r2SCAN meta-GGA gives Y10CdAg (I4/mmm) a transverse speed of sound in a polycrystal of 2.012 km/s and an elastic Debye temperature of 213.5 K. GGA-PBEsol predicts that Pb8Se3S3 (C2/m) (remark: doubtful: the cell and its end members may not have kept one structure) has an energy of mixing from Pb4S3 and Pb4Se3 in the R-3m structure of 3.135 meV/atom. vdW-DF-cx gives a Pd atom occupying a Cu lattice site in SnNiCuAg (Ama2) (1/8 substitution) a density of states within about 0.4 eV of the Fermi level of 0.450 states/eV per atom. GGA-PBEsol predicts that a Ni atom occupying a Co lattice site in CrCoLi2O4 (P2/m) (1/8 substitution) (remark: doubtful: the moment doesn't fit the electron count, so bands are partly filled on this k-mesh) has a net spin moment of the cell of 1.36 μB and a largest spin moment on one atom of 2.307 μB.